DFT results

Calculations on the reaction Ru(C6H6)(chd)* → Ru(cyclo[CH2CHCHCHCHCH])(C6H6)* + H* on Ru(10-15) (chd: 1,3-cyclohexadiene) with optB88-vdW//rev-vdW-DF2 (remark: the same calculation in rev-vdW-DF2 missed its lab check; an adsorbate's ring lies on the surface, and has nearly left its metal; DFT didn't follow the whole path) yield an activation barrier from the adsorbed reactant of 0.45 eV.
With ωB97M-V/C-PCM//B3LYP-D4, we obtain for the aqueous oxidation of the Ge-Ge bond of GeH2(GeH3)-GeH3 (a cluster model of germanium) by H2O2 (no further explicit waters, etchant at 1 mol/L, one-step oxidation) (remark: this method missed its lab check; a closed shell was kept, though an open one is lower; B3LYP-D4 and ωB97M-V disagree, so the saddle may be misplaced; probably too high, as this functional overestimates saddles with a long O-O bond; ωB97M-V's barriers for Ge and SiGe are far above those from measured etch rates) a Gibbs energy barrier at 25 °C (largest rise from the reactants or any minimum reached first) of 193.5 kJ/mol and a log10 of the Eyring rate per bond in s⁻¹ (25 °C, 1 mol/L of etchant) of -21.1.
With PW6B95-D3(BJ)//ωB97X-D3(BJ), we obtain for the gas-phase silylation Mo((CH3)3CN)2Cl2 + SiH4 → Mo((CH3)3CN)2(SiH3)Cl + HCl (remark: not checked against measurements) an activation enthalpy at 298 K (from separated reactants, singlet path) of 124.3 kJ/mol.
Calculations on dissolved Cd in copper (Cu) (space group Fm-3m) with optB86b-vdW on r2SCAN geometries (remark: the same calculation in r2SCAN missed its lab check on differences between solutes) yield an equilibrium activation energy of diffusion by vacancies, from its most stable site of 1.64 eV.
Calculations on C on O's site next to Y on Zr's site in monoclinic ZrO2 (space group P21/c) (charge +2, at a 3-fold site of O, C1 symmetry, local vibrational mode: the highest of 2, mainly a stretch of O-C) with PBEsol at r2SCAN's lattice (remark: its lab check passed, but had no case like this) yield a harmonic wavenumber of 1075 cm-1.
With optB88-vdW on rev-vdW-DF2 geometries, we obtain for an ordered monolayer of the alkyne C10H18 (R-C≡CH → RCC* + ½ H2, R = octyl) on bare Ir(111) (5.24 molecules per nm², 1 per cell) (remark: this kind of calculation missed its lab check; such changes were mostly too negative; noisy by about 0.05 eV) a change in work function on coating of -2.55 eV.
With r2SCAN, we obtain for a zirconium–copper defect pair (Zr_{Hf}–Cu_{i}) in baddeleyite-type hafnium oxide (net charge +3 e) a Bader charge of O (one atom 3.6 Å from the defect's centre) of -1.17 e, a Bader charge of O (one atom 3.7 Å from the defect's centre) of -1.34 e, a Bader charge of Hf (one atom 3.9 Å from the defect's centre) of 2.61 e, a Bader charge of O (one atom 4.0 Å from the defect's centre) of -1.35 e, a Bader charge of O (one atom 4.1 Å from the defect's centre) of -1.33 e and a Bader charge of Hf (one atom 4.2 Å from the defect's centre) of 2.67 e.
Calculations on an O atom (neighbours Ga at 1.93 Å (which has 6 O), In at 2.09 Å (5 O), In at 2.12 Å (6 O)) in amorphous In-Ga oxide (In:Ga = 1:1) (defect-free, quenched sample 5, 1 eV broadening, energy scale calibrated to ZnO's measured peak) with r2SCAN with a full core hole (remark: such values missed their lab check; a learned potential made the glass) yield an onset of the O K-edge absorption (where the cross-section reaches 0.25 Mb) of 531.36 eV, a centroid of the O K-edge absorption (over 528 to 548 eV) of 538.35 eV, a peak energy of the O K-edge absorption (1st of 2 peaks) of 533.8 eV and a peak energy of the O K-edge absorption (2nd of 2 peaks) of 539.2 eV.
With PBEsol, we obtain for the band of the scissor of NH2 bonded to Si (the lower in wavenumber of 2 such; 2 modes per cell) at the reacting site after the step Ru(chd)(CO)3 → Ru(chd)(CO)2* + CO (chd = 1,3-cyclohexadiene) on β-Si3N4(0001) with 6.0 NH2 and 6.0 NH per nm² (1.5 nm² cell) (remark: not checked against measurements; the product may have lower forms) an infrared intensity (per cell, field normal to the surface) of 25 km/mol.
Calculations on the reaction Ti-O + H2 → Ti-H + H-O of one molecule with one Ti-O bond in amorphous SrTiO3 (at one 1.99 Å bond picked as typical, with the attacked Ti bonded to 5 O, and the leaving O to 2 Ti and 2 Sr at angles of 86°, 97° and 101° to the bond) with PBE0-D3(BJ) on r2SCAN+rVV10 geometries (remark: the same calculation in r2SCAN+rVV10 missed its lab check on reaction energies; a learned potential made the glass; other bonds change too; the search is unsure in glasses with a metal; reducing the cations instead may be far more favourable) yield a reaction energy (from the free gas and the empty glass, negative if favourable) of 1.10 eV.
With LAK on r2SCAN geometries, we obtain for an O atom (bonded to 1 Ga and 3 Zn at 1.87 to 2.09 Å) (the higher in coupling of 2 such) in amorphous GaZnO_x (Ga/Zn = 1/5) (quenched sample no. 4, free of defects) (remark: such values missed their lab check; a learned potential made the glass; the sign means little, as η is near 1) a quadrupole coupling C_Q of ¹⁷O of 2.62 MHz.
Calculations on a gallium–antimony defect pair (Ga_{Sn}–Sb_{Sn}) in rutile tin dioxide (space group P4_2/mnm) (charge +1, spin 1/2, about Cs symmetry, nucleus: O with 1 Ga at 2.16 Å and 2 Sn at 2.18 to 2.21 Å, with the most spin) with HSE06 yield a net p spin on the atom (in its PAW sphere) of 0.716 electrons.
With HSE06 ΔSCF on r2SCAN+rVV10 geometries, we obtain for a C atom (in C5HF6O2, which has no bond to the surface; bonded to O and 2 C; one of 2 alike) of reacted hexafluoroacetylacetone (enol) (split into C5HF6O2 (with no bond to the surface) and H (on N)) on NH2/NH3-terminated GaN(0001) (3:1, one adsorbate on each top Ga atom) (θ = 0.95 nm⁻²) (remark: not checked against measurements; the slab has an unscreened polarization field; other products may be lower) a core-level C 1s binding-energy shift (relative to C bonded to O and 2 C in gaseous Hhfac, a mean over 2 such atoms) of -3.33 eV.
Calculations on C on As's site next to interstitial H in cubic BAs (space group F-43m) (charge -1, C3v symmetry, local vibrational mode: the 5th highest of 7 found about its light atoms, in a phonon gap) with r2SCAN (remark: its lab check passed, but had no case like this; further local modes may be missing) yield a harmonic wavenumber of 545 cm-1, a harmonic wavenumber (D in place of the defect's H) of 524 cm-1, a harmonic wavenumber (¹³C in place of ¹²C at the defect's C) of 543 cm-1 and a harmonic wavenumber (¹⁰B in place of ¹¹B at a B 1.21 Å from the defect's H) of 562 cm-1.
With r2SCAN+rVV10, we obtain for the reaction Si-O + H2S → Si-SH + H-O of one molecule with one Si-O bond in Si32P4O74 model of phosphosilicate glass with one phosphorus atom per eight silicon atoms (at the transition state, at one 1.63 Å Si–O bond picked for a low product, with the attacked Si bonded to 4 O, and the leaving O to 2 Si at 137° to the bond) (remark: the glass is a bond-switching model) an imaginary wavenumber with the rest of the glass held still of 494 cm-1, a distance from the attacked Si to the leaving O of 1.79 Å, a distance from the attacked Si to the molecule's S of 2.38 Å, a distance from the molecule's S to the transferred H of 1.88 Å and a distance from the leaving O to the transferred H of 1.13 Å.
With PBEsol, we obtain for a lone Os ad-atom on Zn(0001) (remark: the same calculation in r2SCAN+rVV10 missed its lab check on barriers; the adatom is partly embedded, or the surface buckles under it) a hopping diffusion barrier in the easiest direction of 1.105 eV.
Calculations on the aqueous cleavage of the Al-O bond of Al(OH)2(H2O)-OSi(OH)3 (a cluster model of a silicate of Al) by oxalic acid (microsolvated by 3 extra waters, 1 mol/L etchant, metal binds the entering ligand first) with ωB97M-V/SMD//B3LYP-D4 (remark: this method missed its lab check; includes the metal's uptake of water; the metal may hold too few waters; forms with a further bridge, which can be much lower, were left out) yield a Gibbs energy of the reactant complex relative to the separated reactants (25 °C) of -34.5 kJ/mol and a Gibbs energy of the first transition state relative to the separated reactants (Al-O forms, 25 °C) of 3.2 kJ/mol.
Calculations on a Si dangling bond (backed by two O and one Si) with added S near the interface of SiO2 on Si(001) (model 2) (a-SiO2 side of interface 1, d = 0.9 Å) with HSE06 (remark: one site in one model; a nearby site is lower; a lower state of another sort isn't counted; the site was built around H, so may be tight; a lower structure may be missing; the passivant also bonds to other atoms; includes a wider rearrangement of the stack; not checked against measurements) yield a binding energy (positive if bound) relative to a free S atom (charge -1 before and after) of 4.78 eV.
With r2SCAN+rVV10, we obtain for BMe3 adsorbed on Si(111), with one H on each top Si atom (undissociated, 0.87 molecules/nm²) a shortest nonbonded distance from adsorbate B to surface H of 2.28 Å.
With r2SCAN, we obtain for O at the Σ9 (221)[1-10] symmetric tilt boundary in body-centred cubic W (interstitial, 1.11 solute atoms/nm²) a shortest O-W distance of 2.04 Å, a Bader charge of the O solute of -1.28 e and an expansion normal to the boundary, relative to the clean one of 0.08 Å.
Calculations on the second transition state in the aqueous oxidation of the Si-H bond of SiF3-H by H2O2 with NH3 (3 further explicit waters, etchant at 1 mol/L, its parts already together, multistep oxidation; at this point: Si-O forms) with ωB97M-V/SMD//B3LYP-D4 yield a Si-H Wiberg bond order (bond to the leaving group) of 0.81, an intrinsic atomic orbital charge on the central Si of 1.74 e, an intrinsic atomic orbital charge on the leaving H of -0.27 e and a Si-O Wiberg bond order (forming bond) of 0.09.
Calculations on an In atom (bonded to 6 O; 3.29 Å from the defect) at interstitial H (charge -1; as H on metal; nearest metals In at 1.9 Å, In at 2.1 Å, In at 2.9 Å, In at 3.3 Å and In at 3.4 Å) in amorphous In2O3 (a-In2O3) with HSE06 on r2SCAN geometries (remark: such values missed their lab check, which had only other elements; a learned potential made the glass; usually not the lowest form at this charge) yield a quadrupole coupling C_Q of ¹¹⁵In of -185 MHz.
Calculations on a single Rh-for-Pt substitution 4.0 Å under the terminating Si plane of PtSi(011) (cell edges b₀ < a₀ < c₀) with r2SCAN+rVV10 on rescaled rev-vdW-DF2 geometries (remark: the same calculation in rev-vdW-DF2 missed its lab check on pure metals) yield a substitution energy (Rh taken from solid Rh, Pt returned to solid Pt) of -0.57 eV.
With r2SCAN, we obtain for polar orthorhombic ZrO2 (space group Pca2_1) with 6.25% of the cations replaced by Mg and 12.5% by Nb (σ = 0, Zr26Nb4Mg2O64 SQS (one configuration), monodomain, direction 1 = longest axis, direction 3 = +P defined from the fluorite structure) (remark: not checked against measurements) an elastic constant C11 of 291 GPa, an elastic constant C22 of 364 GPa, an elastic constant C33 of 364 GPa, an elastic constant C23 of 116 GPa, an elastic constant C13 of 76 GPa and an elastic constant C12 of 107 GPa.